At the DFT (r2SCAN) level, a neutral O vacancy (V_O) in BaZn2O3 (barium zinc oxide) [Immm] (oxygen chemical potential at its upper limit) shows a formation enthalpy of 4.63 eV.